Simulation summary

one Ca atom on a free-standing octahedral (1T) SnS$_{2}$ monolayer missing one S atom from its upper face by rev-vdW-DF2 on r²SCAN+rVV10 geometries (remark: not checked against measurements; a trap on the path costs more to leave; from below, a trap on the path costs more to leave) -> crossing barrier from the upper face to the lower face, with the landed adatom as initial state 0.96 eV, penetration barrier from below, relative to the landing site 1.48 eV
Ta single atom on free-standing 1L 1H-MoS$_{2}$ with an opposite-face S divacancy at minimum separation, at 2% biaxial tensile strain by HSE06+rVV10 on r²SCAN+rVV10 geometries (remark: not checked against measurements; leaving the opening costs more) -> E$_{b}$ for penetration through the sheet, from the landing site 2.35 eV
one gallium atom on an unsupported InSe monolayer with one selenium vacancy on the upper side by rev-vdW-DF2 on r²SCAN+rVV10 geometries (remark: not checked against measurements; a trap on the path costs more to leave) -> crossing barrier from the upper face to the lower face, with the landed adatom as initial state 1.47 eV, penetration barrier from below, relative to the landing site 1.58 eV
one In atom on free-standing pristine monolayer 1H-WSe2, at 6% biaxial tension by RPBE on r²SCAN+rVV10 geometries (remark: not checked against measurements) -> E$_{b}$ for penetration through the sheet, from the landing site 3.29 eV
single fluorine atom on a pristine suspended graphene membrane by HSE06-D3(BJ) on r²SCAN+rVV10 geometries (remark: r2SCAN+rVV10 missed the one such barrier measured; bonds of the sheet break open; the atom probably desorbs more easily than it passes; partly strain, at r2SCAN+rVV10's lattice constant) -> ΔE‡ for passage through the sheet (from the landing site) 9.41 eV
one Re atom on free-standing monolayer 1H-WS2 with two neighbouring S vacancies in the upper face by RPBE on r²SCAN+rVV10 geometries (remark: not checked against measurements; from below, a trap on the path costs more to leave; assumes that the spin changes freely) -> crossing barrier from the upper face to the lower face, with the landed adatom as initial state 3.81 eV, penetration barrier from below, relative to the landing site 2.71 eV
Mo single atom + V_Te(top) in free-standing 1H-MoTe$_{2}$ monolayer by RPBE on r²SCAN+rVV10 geometries (remark: not checked against measurements; assumes that the spin changes freely; leaving the opening costs more) -> crossing barrier from the upper face to the lower face, with the landed adatom as initial state 2.43 eV, penetration barrier from below, relative to the landing site 2.43 eV
Nb adatom on free-standing 1L 1H-WSe$_{2}$ with one top-face Se atom exchanged for O by HSE06+rVV10 on r²SCAN+rVV10 geometries (remark: not checked against measurements; a trap on the path costs more to leave; from below, a trap on the path costs more to leave; the highest hop lies on one face, not in the crossing; assumes that the spin changes freely) -> crossing barrier from the upper face to the lower face, with the landed adatom as initial state 1.20 eV, penetration barrier from below, relative to the landing site 0.66 eV
one Si atom on free-standing monolayer h-BN with a four-atom hole (one N and its three neighbours) whose 6 rim atoms each carry one H by r²SCAN+rVV10 (remark: r2SCAN+rVV10 missed the one such barrier measured; the atom probably desorbs more easily than it passes; assumes that the spin changes freely) -> ΔE‡ for passage through the sheet (from the landing site) 1.28 eV
one Nb atom on free-standing monolayer 1T-HfS2 with one S vacancy in the upper face by HSE06+rVV10 on r²SCAN+rVV10 geometries (remark: not checked against measurements) -> crossing barrier from the upper face to the lower face, with the landed adatom as initial state 2.35 eV, penetration barrier from below, relative to the landing site 2.79 eV
one Mg adatom on free-standing monolayer 1T-PtSe$_{2}$ with one Pt vacancy by HSE06+rVV10 on r²SCAN+rVV10 geometries (remark: not checked against measurements; may not be converged; a trap on the path costs more to leave; from below, a trap on the path costs more to leave; leaving the opening costs more) -> penetration barrier from below, relative to the landing site 1.51 eV
Y single atom + V_Te(top) in free-standing 1H-MoTe$_{2}$ monolayer by rev-vdW-DF2 on r²SCAN+rVV10 geometries (remark: not checked against measurements; from below, a trap on the path costs more to leave; the highest hop lies on one face, not in the crossing) -> crossing barrier from the upper face to the lower face, with the landed adatom as initial state 3.73 eV, penetration barrier from below, relative to the landing site 0.25 eV